Computed values

MoTiC2 [P21/c, monoclinic], (10-1) facet; DFT (r2SCAN); WF: 4.01 eV
half-Heusler SnIrTa, (110) facet; r2SCAN+rVV10; WF: 4.60 eV
RhB [P-6m2], (11-21) surface; DFT (r2SCAN); WF: 4.71 eV
LuS2 [P4/nmm, tetragonal], (110) facet; r2SCAN+rVV10; WF: 4.19 eV
CuZrHf [Fmmm, orthorhombic], (311) facet; DFT (r2SCAN); WF: 4.04 eV
TiMnCo4Zn2 [P4/mmm], (111) surface; DFT (PBEsol); WF: 4.42 eV
Sc2Si3 [Fdd2, orthorhombic], (120) facet; DFT (r2SCAN); WF: 4.10 eV
PtBeO3 [R-3c, rhombohedral], (11-23) facet; DFT (r2SCAN); WF: 6.47 eV